| Formula | Symmetry | Method | Remark | Result |
|---|---|---|---|---|
| cubic ScTaAl<sub>4</sub> intermetallic | #216 | DFT (PBEsol) | - | Poisson's ratio (Hill average) 0.186; longitudinal speed of sound in a polycrystal 6.723 km/s; transverse speed of sound in a polycrystal 4.175 km/s; elastic Debye temperature 539.3 K |
| ZrZnInAl | Pmmm | DFT (PBEsol) | - | Poisson's ratio (Hill average) 0.232; longitudinal speed of sound in a polycrystal 5.327 km/s; transverse speed of sound in a polycrystal 3.148 km/s; elastic Debye temperature 396.5 K |
| cubic niobium vanadium carbide NbV<sub>3</sub>C<sub>4</sub> | #221 | r2SCAN meta-GGA | - | Poisson's ratio (Hill average) 0.211; longitudinal speed of sound in a polycrystal 9.804 km/s; transverse speed of sound in a polycrystal 5.935 km/s; elastic Debye temperature 918.4 K |
| monoclinic As2 Sb1 Sn1 | #8 | DFT (PBEsol) | - | Poisson's ratio (Hill average) 0.311; longitudinal speed of sound in a polycrystal 3.667 km/s; transverse speed of sound in a polycrystal 1.921 km/s; elastic Debye temperature 221.2 K |
| cubic barium hexafluorozirconate | #225 | DFT-LDA | - | Poisson's ratio (Hill average) 0.358 |
| rhombohedral Zr<sub>2</sub>Ti<sub>3</sub>Al intermetallic | #166 | DFT (PBEsol) | - | Poisson's ratio (Hill average) 0.345; longitudinal speed of sound in a polycrystal 5.508 km/s; transverse speed of sound in a polycrystal 2.678 km/s; elastic Debye temperature 339.1 K |
| Fe2PbO4 | Fd-3m | HSE06 hybrid DFT | not the ground state | Poisson's ratio (Hill average) 0.425; longitudinal speed of sound in a polycrystal 5.135 km/s; transverse speed of sound in a polycrystal 1.858 km/s; elastic Debye temperature 266.9 K |
| cubic cesium hexafluoroplatinate(IV) | #225 | DFT (PBEsol) | - | Poisson's ratio (Hill average) 0.311; longitudinal speed of sound in a polycrystal 2.255 km/s; transverse speed of sound in a polycrystal 1.181 km/s; elastic Debye temperature 144.8 K |
| cubic Ti<sub>6</sub>AgIn intermetallic | #200 | HSE06 hybrid DFT | - | Poisson's ratio (Hill average) 0.243; longitudinal speed of sound in a polycrystal 6.119 km/s; transverse speed of sound in a polycrystal 3.565 km/s; elastic Debye temperature 455.3 K |
| orthorhombic TaIrNi intermetallic | #44 | DFT (PBEsol) | - | Poisson's ratio (Hill average) 0.355; longitudinal speed of sound in a polycrystal 4.793 km/s; transverse speed of sound in a polycrystal 2.274 km/s; elastic Debye temperature 315.6 K |
| vacancy-ordered double perovskite cesium zirconium bromide | #225 | rev-vdW-DF2 | - | Poisson's ratio (Hill average) 0.270; longitudinal speed of sound in a polycrystal 2.392 km/s; transverse speed of sound in a polycrystal 1.343 km/s; elastic Debye temperature 135.5 K |
| ullmannite-type IrBiTe | - | r2SCAN meta-GGA | - | Poisson's ratio (Hill average) 0.243; longitudinal speed of sound in a polycrystal 4.213 km/s; transverse speed of sound in a polycrystal 2.456 km/s; elastic Debye temperature 282.6 K |
| tetragonal chromium iron scandium nitride CrFe<sub>2</sub>ScN | #123 | DFT (PBEsol) | doubtful: the cell isn't fully relaxed | Poisson's ratio (Hill average) 0.260; longitudinal speed of sound in a polycrystal 7.254 km/s; transverse speed of sound in a polycrystal 4.134 km/s; elastic Debye temperature 615.7 K |
| Cs3NaSe | Pm-3m | SOGGA | - | Poisson's ratio (Hill average) 0.282; longitudinal speed of sound in a polycrystal 2.255 km/s; transverse speed of sound in a polycrystal 1.243 km/s; elastic Debye temperature 101.7 K |
| cubic LiVOsPb intermetallic | #216 | vdW-DF-cx | - | Poisson's ratio (Hill average) 0.402; longitudinal speed of sound in a polycrystal 4.184 km/s; transverse speed of sound in a polycrystal 1.693 km/s; elastic Debye temperature 228.6 K |
| orthorhombic Fe<sub>2</sub>NiPd intermetallic | #65 | DFT (PBEsol) | - | Poisson's ratio (Hill average) 0.293; longitudinal speed of sound in a polycrystal 5.932 km/s; transverse speed of sound in a polycrystal 3.208 km/s; elastic Debye temperature 464.9 K |
| Ti3TaC | Pm-3m | N12 | - | Poisson's ratio (Hill average) 0.310; longitudinal speed of sound in a polycrystal 6.042 km/s; transverse speed of sound in a polycrystal 3.173 km/s; elastic Debye temperature 433.4 K |
| Cs2AgPBr6 | Fm-3m | DFT (PBEsol) | - | Poisson's ratio (Hill average) 0.315; longitudinal speed of sound in a polycrystal 3.133 km/s; transverse speed of sound in a polycrystal 1.628 km/s; elastic Debye temperature 174.0 K |
| cubic YZrIn<sub>4</sub> intermetallic | #216 | HSE06 hybrid DFT | - | Poisson's ratio (Hill average) 0.249; longitudinal speed of sound in a polycrystal 4.346 km/s; transverse speed of sound in a polycrystal 2.513 km/s; elastic Debye temperature 289.9 K |
| cubic chromium copper telluride CrCu<sub>3</sub>Te<sub>4</sub> | #215 | MACE-MPA-0 (machine-learned potential) | - | Poisson's ratio (Hill average) 0.258; longitudinal speed of sound in a polycrystal 2.722 km/s; transverse speed of sound in a polycrystal 1.555 km/s; elastic Debye temperature 171.7 K |
| cubic MgTlBi intermetallic | #216 | DFT-LDA | - | Poisson's ratio (Hill average) 0.312; longitudinal speed of sound in a polycrystal 2.773 km/s; transverse speed of sound in a polycrystal 1.451 km/s; elastic Debye temperature 158.7 K |
| cubic magnesium cadmium indium oxide MgCdIn<sub>4</sub>O<sub>8</sub> | #216 | DFT (PBEsol) | - | Poisson's ratio (Hill average) 0.338; longitudinal speed of sound in a polycrystal 5.697 km/s; transverse speed of sound in a polycrystal 2.819 km/s; elastic Debye temperature 397.0 K |
| double perovskite strontium aluminum tantalate | #225 | DFT (PBEsol) | - | Poisson's ratio (Hill average) 0.242; longitudinal speed of sound in a polycrystal 7.059 km/s; transverse speed of sound in a polycrystal 4.120 km/s; elastic Debye temperature 598.6 K |
| SnZrF6 | Fm-3m | DFT (PBEsol) | - | Poisson's ratio (Hill average) 0.371 |
| orthorhombic Ir<sub>3</sub>Zn intermetallic | #65 | DFT (PBEsol) | - | Poisson's ratio (Hill average) 0.309; longitudinal speed of sound in a polycrystal 5.044 km/s; transverse speed of sound in a polycrystal 2.653 km/s; elastic Debye temperature 367.4 K |
| monoclinic O6 Si2 Ti1 | #5 | DFT (PBEsol) | doubtful: two programs disagree under PBEsol | Poisson's ratio (Hill average) 0.064 |
| Mn5Fe3 | R32 | DFT (PBEsol) | - | Poisson's ratio (Hill average) 0.256; longitudinal speed of sound in a polycrystal 6.275 km/s; transverse speed of sound in a polycrystal 3.593 km/s; elastic Debye temperature 541.0 K |
| cubic Pd<sub>7</sub>Hg intermetallic | #225 | DFT (PBEsol) | - | Poisson's ratio (Hill average) 0.378; longitudinal speed of sound in a polycrystal 4.440 km/s; transverse speed of sound in a polycrystal 1.967 km/s; elastic Debye temperature 267.4 K |
| cubic YTiAl<sub>4</sub> intermetallic | #216 | HSE06 hybrid DFT | - | Poisson's ratio (Hill average) 0.205; longitudinal speed of sound in a polycrystal 7.236 km/s; transverse speed of sound in a polycrystal 4.410 km/s; elastic Debye temperature 553.1 K |
| cubic zirconium phosphide Zr<sub>3</sub>P<sub>4</sub> | #220 | DFT (PBEsol) | - | Poisson's ratio (Hill average) 0.256; longitudinal speed of sound in a polycrystal 6.777 km/s; transverse speed of sound in a polycrystal 3.881 km/s; elastic Debye temperature 500.1 K |
| tetragonal ScTi<sub>5</sub>W<sub>2</sub>Zn<sub>4</sub> intermetallic | #139 | DFT (PBEsol) | - | Poisson's ratio (Hill average) 0.306; longitudinal speed of sound in a polycrystal 5.069 km/s; transverse speed of sound in a polycrystal 2.678 km/s; elastic Debye temperature 355.8 K |
| cubic scandium nitride Sc<sub>4</sub>N<sub>3</sub> | #221 | HSE06 hybrid DFT | - | Poisson's ratio (Hill average) 0.197; longitudinal speed of sound in a polycrystal 9.398 km/s; transverse speed of sound in a polycrystal 5.777 km/s; elastic Debye temperature 808.3 K |